Q: What does HSE06 on r²SCAN geometries give for an In atom (bonded to 5 O; 2.76 Å from the defect) at an O vacancy holding one H (charge -1; as H on metal; the missing O was bonded to 2 In and 1 Ga; nearest metals Ga at 2.1 Å, Ga at 2.3 Å, In at 2.6 Å, In at 2.8 Å and In at 3.5 Å) in amorphous InGaZnO4 (a-InGaZnO4) (remark: such values missed their lab check, which had only other elements; a learned potential made the glass; it may ionize in a larger cell; metals trap two of the electrons, and in HSE06 such forms are almost never as stable as charge +1)?
A: The indium-115 quadrupolar coupling C_Q is 326 MHz.